Task: estimate the PBE result for V substituting for W in tetragonal WSi2 [I4/mmm] (under +2% of biaxial strain in the (001) plane, 1 in 9) (remark: doubtful: it includes the strain energy of another functional's geometry).
Answer: substitution energy E_sub -0.30 eV

Task: estimate the SevenNet-0 (machine-learned potential) result for a substitutional iron impurity at the cobalt site (site 1 of 2) in alpha-dicobalt silicide (substitution level 1/16).
Answer: substitution energy E_sub 0.15 eV

Q: What does r²SCAN give for a substitutional aluminum impurity at the silicon site in nickel monosilicide [Pmmn] (substitution level 1/16)?
A: The substitution energy E_sub is -0.43 eV.

Q: What does r²SCAN give for a substitutional chlorine impurity at the tellurium site (next to 3 Ti) in a sheet of TiPtSe2Te2 (substitution level 1/8)?
A: The substitution energy E_sub is -1.09 eV.

Task: estimate the r²SCAN result for a substitutional phosphorus impurity at the germanium site in zinc-blende germanium carbide [F-43m] (substitution level 1/16).
Answer: substitution energy E_sub 0.98 eV

Q: What does SevenNet-l3i5+D3(BJ) (machine-learned potential) give for F substituting for O (4-fold site) in SnSiO4 [Cmmm] (1 in 16)?
A: The substitution energy E_sub is -0.19 eV.

Q: What does PBEsol give for Mo substituting for W in WS3 [Pm-3m] (1 in 8)?
A: The substitution energy E_sub is 0.11 eV.

Task: estimate the PBE result for a substitutional mercury impurity at the boron site in calcite-type indium orthoborate (substitution level 1/8).
Answer: substitution energy E_sub 9.45 eV

Q: What does vdW-DF-C09 give for a substitutional gallium impurity at the tin site in SnGeBr2I2 [P2/m] (substitution level 1/4) (remark: doubtful: it includes the strain energy of another functional's geometry)?
A: The substitution energy E_sub is 0.66 eV.

Q: What does MACE-MPA-0 (machine-learned potential) give for a substitutional boron impurity at the carbon site (site 1 of 2) in Ti6AlSiC4 [P-6m2] (substitution level 1/16)?
A: The substitution energy E_sub is 1.46 eV.

Task: estimate the PET-OMat-S (machine-learned potential) result for a substitutional chromium impurity at the manganese site in MnAl2Te4 [Fmm2] (substitution level 1/4).
Answer: substitution energy E_sub 0.71 eV

Task: estimate the PBEsol result for a substitutional fluorine impurity at the oxygen site in cubic argentous oxide (substitution level 1/8) (remark: doubtful).
Answer: substitution energy E_sub -0.06 eV

Q: What does PBEsol give for a substitutional aluminum impurity at the silicon site (next to 1 Ge and 3 Si) in GeSi7 [P-43m] (substitution level 1/28)?
A: The substitution energy E_sub is 0.75 eV.

Q: What does LDA give for a substitutional nitrogen impurity at the carbon site in Si4CGe3 [P1] (substitution level 1/4)?
A: The substitution energy E_sub is -2.09 eV.

Task: estimate the PBE result for a substitutional antimony impurity at the molybdenum site in MoSiC2 [P-4m2] (substitution level 1/8).
Answer: substitution energy E_sub 0.92 eV

Q: What does r²SCAN give for a substitutional germanium impurity at the phosphorus site in B2NP [R3m] (substitution level 1/7)?
A: The substitution energy E_sub is 2.81 eV.

Task: estimate the r²SCAN result for a substitutional hydrogen impurity at the oxygen site (site 2 of 6) in TaNbO5 [P2/m] (substitution level 1/20) (remark: doubtful: it includes the strain energy of another functional's geometry).
Answer: substitution energy E_sub 4.70 eV

Q: What does PBE give for a substitutional lanthanum impurity at the magnesium site (site 1 of 2) in MgZn2O3 [Cm] (substitution level 1/6) (remark: doubtful: it includes the strain energy of another functional's geometry)?
A: The substitution energy E_sub is -0.12 eV.

Q: What does WC give for a substitutional mercury impurity at the aluminum site in RhCuAl2 [P4/mmm] (substitution level 1/16) (remark: doubtful: it includes the strain energy of another functional's geometry)?
A: The substitution energy E_sub is 0.70 eV.

Task: estimate the SevenNet-0 (machine-learned potential) result for a substitutional antimony impurity at the germanium site in PbGe [F-43m] (substitution level 1/16).
Answer: substitution energy E_sub -0.40 eV

Q: What does PBE give for a substitutional tantalum impurity at the tungsten site in WMo3N4 [P-3m1] (substitution level 1/4)?
A: The substitution energy E_sub is -1.64 eV.

Task: estimate the r2SCAN+rVV10 result for a substitutional antimony impurity at the germanium site in A15 triniobium germanide (substitution level 1/8) (remark: doubtful: it includes the strain energy of another functional's geometry).
Answer: substitution energy E_sub -0.08 eV

Q: What does LDA give for a substitutional arsenic impurity at the selenium site (site 2 of 3) in W2SSe3 [P3m1] (substitution level 1/12)?
A: The substitution energy E_sub is 1.44 eV.

Task: estimate the SevenNet-0+D3(BJ) (machine-learned potential) result for a substitutional chlorine impurity at the oxygen site (site 1 of 6) in Ba3Sr3P4O16 [C2/m] (substitution level 1/16) (remark: doubtful: it relaxed to a cell whose proportions differ from the given one's by over 8%).
Answer: substitution energy E_sub 3.54 eV

Q: What does PBE give for a substitutional cadmium impurity at the sodium site in NaCrSe2 [R-3m] (substitution level 1/7) (remark: doubtful: it includes the strain energy of another functional's geometry)?
A: The substitution energy E_sub is 1.80 eV.

Task: estimate the PET-OMAD-S (machine-learned potential) result for a substitutional phosphorus impurity at the sulfur site (site 2 of 3) in Cd4Zn2S3Se3 [P3m1] (substitution level 1/9).
Answer: substitution energy E_sub 2.04 eV

Q: What does SevenNet-0 (machine-learned potential) give for Cl substituting for S in galena (PbS) [Fm-3m] (1 in 16)?
A: The substitution energy E_sub is -0.82 eV.

Q: What does SevenNet-l3i5 (machine-learned potential) give for Sb substituting for Si (next to 4 Ni) in CoNi3Si8 [Pmmm] (1 in 16)?
A: The substitution energy E_sub is 1.36 eV.

Q: What does PBEsol give for a substitutional tin impurity at the aluminum site in Co4Ti3Al [Im-3m] (substitution level 1/4)?
A: The substitution energy E_sub is 1.14 eV.

Task: estimate the PET-OMat-S (machine-learned potential) result for Sb substituting for Sn in L12 LaSn3 [Pm-3m] (1 in 24).
Answer: substitution energy E_sub -0.06 eV

Q: What does PBEsol+D3(BJ) give for a substitutional gold impurity at the cadmium site in MgCdZnO3 [P21/m] (substitution level 1/4) (remark: doubtful: it includes the strain energy of another functional's geometry)?
A: The substitution energy E_sub is 3.29 eV.

Task: estimate the PET-OMat-S (machine-learned potential) result for Sn substituting for Al (next to 2 As and 2 Sb) in Ga3Al3As2Sb4 [P1] (1 in 6).
Answer: substitution energy E_sub 0.71 eV